* star-C4 adsorbed on Si-terminated CoSi2(111), star-C4: three bare carbon atoms around a fourth: r²SCAN+rVV10//rev-vdW-DF2 (remark: the same calculation in rev-vdW-DF2 missed its lab check) formation energy referenced to gas-phase CH₄ and H₂ 9.75 eV